Computed values

GGA-PBEsol run on orthorhombic ordered NbAs₀.₅P₀.₅ (space group Imm2), (010)-oriented surface, thickness t = 8.5 Å finished: specific surface energy = 2.80 J/m²
LDA run on LiSc2Pt (space group Fm-3m), (110) surface, 9.2 Å film (remark: doubtful: it includes the strain energy of another functional's geometry) finished: specific surface energy = 1.42 J/m²